Simulation summary

With LAK + Landauer transport, we obtain for the W impurity in a Σ7 [-111](321) symmetric tilt boundary of BCC Mo (substituted for Mo, areal solute concentration 5.38 atoms/nm²) (remark: the same calculation in r2SCAN missed its lab check on pure metals' clean boundaries; the solute hardly binds there; the solute's site lies off the boundary plane; may not be converged) a specific resistance added to the clean boundary's of 0.050 fΩ m², a specific resistance of 0.852 fΩ m², a mean electron reflection probability of 49.4 % and a Landauer conductance per area of 0.5800 ×10¹⁵ S/m².
With r2SCAN + Landauer transport, we obtain for O at the symmetric tilt GB in hcp Ru with boundary plane (10-11) and tilt axis [1-210] (interstitial site, solute coverage 1.52 atoms/nm²) (remark: this method missed its lab check on pure metals' clean boundaries; may not be converged) a specific resistance added to the clean boundary's of 0.146 fΩ m², a specific resistance of 0.431 fΩ m², a mean electron reflection probability of 41.2 % and a Landauer conductance per area of 0.9558 ×10¹⁵ S/m².